Calculated properties

HSE06 run on monoclinic ZrO2 (P21/c), Nb on Zr's site, charge 0, spin 1/2, about C1 symmetry, nucleus: O with 3 Zr at 2.16 to 2.28 Å and 1 Nb at 2.17 Å, 2.17 Å from the atom with the most spin finished: a_iso(¹⁷O) = 1.55 MHz, anisotropic part b of the ¹⁷O hyperfine interaction (A∥ = a_iso + 2b) = -3.73 MHz, quadrupolar coupling constant χ of oxygen-17 = -1.14 MHz, asymmetry parameter of the electric-field-gradient (EFG) tensor = 0.28, N↑ − N↓ in the atom's Voronoi cell = 0.032 electrons, net p-electron spin within the atom's projector augmented-wave sphere = 0.007 electrons
rev-vdW-DF2 run on H–Ge(100)(2×1) with one Ge–H bond per dimer atom, band of the rock of CH3 bonded to N (mixed with the rock of CH3 bonded to C; rock of CH2 bonded to C and N; the higher in wavenumber of 2 such; one mode per cell) at the reacting site after the step Ge-H* + Hf(NEtMe)4 → Ge-NEtMe* + HfH(NEtMe)3, 1.3 nm² cell (remark: the product may have lower forms) finished: harmonic frequency ω = 1184 cm^-1
r²SCAN ΔSCF on r²SCAN+rVV10 geometries run on clean (110) surface of molybdenum, C atom (bonded to H, 2 C and Ru, and to Mo of the surface; C-C 1.44 to 1.49 Å, C-Ru 2.18 Å, C-surface Mo 2.46 Å) of intact adsorbed (benzene)(1,3-cyclohexadiene)ruthenium, coverage 0.89 per nm² (remark: its lab check passed, but had no case like this; partly dissociated, with a bond stretched by over 18%) finished: C 1s core-level binding energy relative to E_F (calibrated against one experimental peak) = 284.63 eV
r2SCAN run on m-HfO2, substitutional Si on the Hf site neighboring substitutional Ti on the Hf site, charge -1, C1 symmetry, atom: the defect's Si, with 4 O and 1 Ti as neighbours finished: on-site force constant along the stiffest axis (all other atoms fixed) = 41.4 eV/Å², middle eigenvalue of the on-site force-constant matrix with all other atoms held fixed = 39.9 eV/Å², on-site force constant along the softest direction (all other atoms fixed) = 26.2 eV/Å²
r2SCAN run on diamond cubic Si (Fd-3m, no. 227), substitutional In neighboring substitutional Zn, net spin 1 μB at charge 0 and 0 μB at charge -1 (remark: depends on the cell's size; such values missed their lab check) finished: PL band width W(0 K) for electron capture by the 0 state = 0.05 eV, free-to-bound emission linewidth at 0 K (hole capture in charge state -1) = 0.04 eV
LC-ωPBE-D3(BJ)/SMD//B3LYP-D4 run on breaking of the silicon-silicon bond in Si(SiH3)F2-SiH3 (a molecular model of silicon) by the F⁻ ion in water, 4 further explicit waters, etchant at 1 mol/L, associative path (remark: this method missed its lab check; the change with temperature is unreliable) finished: log10 of the Eyring rate constant per bond (s⁻¹) at 80 °C and 1 M etchant = 1.1
binary-encounter-Bethe (BEB) theory on Hartree-Fock orbitals with an ωB97M-V threshold run on gaseous AlF(NH2), name: amidofluoroaluminium (remark: this method missed its lab check) finished: maximum total electron-impact ionization cross section = 6.18 Å²
DD-RSH-CAM run on Zn2SnO4 (P4122), La on Sn's site (remark: a charge may not be stable; this method missed its lab check on levels) finished: PL band width W(300 K) for electron capture by the 0 state = 0.67 eV
HSE06 on r²SCAN geometries run on amorphous Ga-Zn oxide (Ga:Zn = 1:1), Ga atom (bonded to 4 O at 1.83 to 1.91 Å), defect-free, quenched sample 5 (remark: such values missed their lab check; a learned potential made the glass) finished: ⁷¹Ga quadrupolar coupling constant C_Q = 17.8 MHz
RPBE ΔSCF on r²SCAN+rVV10 geometries run on clean (111) surface of platinum, Cl atom (in BCl2; bonded to B) of the adsorbed product of the step BCl3 → BCl2* + Cl*, coverage 0.94 per nm² (remark: not checked against measurements; the program warned about the relaxation's electronic state; the product may have lower forms) finished: BE(Cl 2p3/2) + Φ(adsorbate-free surface) − BE(Cl 2p3/2, Cl bonded to B in BCl3 gas) = -2.83 eV
r2SCAN run on amorphous gallium zinc oxide with an atomic Ga:Zn ratio of 1:2, Ga atom (bonded to 4 O at 1.81 to 1.98 Å), defect-free, quenched sample 7 (remark: such values missed their lab check; a learned potential made the glass) finished: ⁷¹Ga quadrupolar coupling constant C_Q = 23.2 MHz, EFG tensor asymmetry = 0.48
DD-PBE0 run on single F-for-O substitution in an amorphous oxide with cation composition In:Ga:Zn = 3:1:1, mean over sites (remark: a learned potential made the glass; not checked against measurements; a lower hop is often missed; one hop doesn't show how mobile it is) finished: lowest F hopping barrier, q = +1 = 1.50 eV